Computed values

OH-terminated amorphous HfO2 (6.7 OH nm⁻²), reaction O-H* + HfCpCl3 → O-Hf(C5H5)Cl2* + HCl (HfCpCl3 = trichloro(cyclopentadienyl)hafnium) at a full inhibitor layer of acetylacetone (enol) (bound by Hacac + OH* → C5H7O2* + H2O; 3.3 per nm²), less one molecule per cell,, 1.19 nm² of surface per supercell; ωB97M-V//r2SCAN+rVV10 (remark: not checked against measurements; from a constrained structure, not a true saddle; one patch of a glass that a learned potential made; the inhibitors move aside, over an unknown barrier; the true top may be higher); ETS − E(separated reactants): 0.12 eV; activation energy Ea referenced to the adsorbed state: 0.71 eV; shift of the transition-state energy by the inhibitor, inhibited less uninhibited surface, each at its best site: 1.29 eV
bare Ru(0001), tricarbonyl(trimethylenemethane)ruthenium adsorbed on a full inhibitor layer of phenol (bound by phenol → C6H5O* + ½ H2; 2.5 per nm²), 1.57 nm² cell; rev-vdW-DF2//r2SCAN+rVV10 (remark: not checked against measurements); molecular adsorption energy (negative if bound): -0.51 eV
clean Cu(111), reaction [C4H9S]* + TiI4 → I* + [C4H9S]TiI3 at a full inhibitor layer of butanethiol (bound by BuSH → C4H9S* + ½ H2; 6.1 per nm²), less one molecule per cell,, 1.48 nm² of surface per supercell; r2SCAN+rVV10 (remark: not checked against measurements); reaction energy to the adsorbed products, relative to the separated reactants: -0.84 eV
pristine TiN(100), reaction [C4H9S]* + InMe3 → Me* + [C4H9S]InMe2 (InMe3 = trimethylindium) at a full inhibitor layer of butanethiol (bound by BuSH → C4H9S* + ½ H2; 5.6 per nm²), less one molecule per cell,, surface cell area 1.78 nm², p = 10 Pa; transition-state theory on optB88-vdW//r2SCAN+rVV10 (remark: not checked against measurements; in the adsorbed product the ligand only bridges to the surface; the reference layer relaxed to a lower form; the separated products may be too high; with estimated vibrations); log10 of the desorption rate constant of the gaseous product in s⁻¹ at 250 °C: 6.1
OH-terminated amorphous SiO2 (4.1 OH nm⁻²), tricarbonyl(trimethylenemethane)ruthenium adsorbed on a full inhibitor layer of benzoic acid (bound by PhCOOH + OH* → C7H5O2* + H2O; 3.4 per nm²), less one molecule per cell,, surface cell area 1.45 nm², p = 10 Pa; transition-state theory on optB88-vdW//r2SCAN+rVV10 (remark: not checked against measurements; one patch of a glass that a learned potential made; the slab has a lower form; with estimated vibrations); log₁₀ of the equilibrium fractional surface coverage of the undissociated molecule at 250 °C, reactions excluded: -4.1
tungsten (110) surface with an ordered (2×1) oxygen adlayer in three-fold hollows at half-monolayer coverage, reaction MoO2Cl2 → MoO2Cl* + Cl* at a full inhibitor layer of (dimethylamino)trimethylsilane (bound by SiMe3(NMe2) → SiC3H9* + C2H6N*; 1.2 per nm²), less one molecule per cell,, surface cell area 1.70 nm², p = 10 Pa; transition-state theory on r2SCAN+rVV10 (remark: not checked against measurements; from a constrained structure, not a true saddle; the product can fall back, so it assumes a further step that takes 1 s; with estimated vibrations); lg(r_net / s⁻¹) per site, competing pathways excluded, T = 250 °C: 3.0; lg(r_net / s⁻¹) per site, competing pathways excluded, T = 400 °C: 2.4; lg(r_net / s⁻¹) per site, competing pathways excluded, T = 550 °C: 1.8